With PET-OMAD-S (machine-learned potential), we obtain for the (100) orthorhombic ordered AlP0.5As0.5 surface (space group Pmn21, No. 31) (3.9 Å thick layer) a surface energy of 0.74 J/m².
Calculations on the (010) orthorhombic V5Si surface (space group Cmmm, No. 65) (6.1 Å thick layer) with DFT (r2SCAN) yield a surface energy of 3.16 J/m².
With PET-OMAD-S (machine-learned potential), we obtain for the (010) surface of Mo6Ag (space group Fmmm) (10.9 Å film) a surface energy of 2.58 J/m².
With hybrid DFT (HSE06), we obtain for the (311) cubic Pt surface (space group Fm-3m, No. 225) (9.5 Å thick layer) (remark: doubtful: it includes the strain energy of another functional's geometry) a surface energy of 1.91 J/m². Experimentally, Pt (Fm-3m) has a mean surface energy of 2.28 J/m² (solid at melting point).